Computed values

crystal, symmetry, case, method, result
Cu3Al5, Pm, -1% uniaxial strain along [100], EAM (force field), elastic strain energy 0.495 meV/atom; uniaxial stress σ (positive in tension) -1.019 GPa
Fe4CoNi, Pm, -, EAM (force field), mean atomic volume 11.5 A^3/atom